First-principles data

compound; case; functional; CQ(²⁵Mg) [MHz]; asymmetry parameter of the electric-field-gradient (EFG) tensor; ∫(ρ↑ − ρ↓) dV over the atom's Voronoi cell [electrons]; site-projected net spin of s character (PAW sphere) [electrons]; p-orbital spin population in the atom's PAW sphere [electrons]; integrated d spin density inside the atomic PAW sphere [electrons]
MgO; Pd incorporated on the Mg sublattice, charge -1, spin 1/2, about D4h symmetry, nucleus: Mg with 6 O at 1.99 to 2.12 Å, 4.23 Å from the atom with the most spin, mean of 4 alike; HSE06 hybrid DFT; -5.47; 0.08; 0.005; 0.001; 0.001; 0.001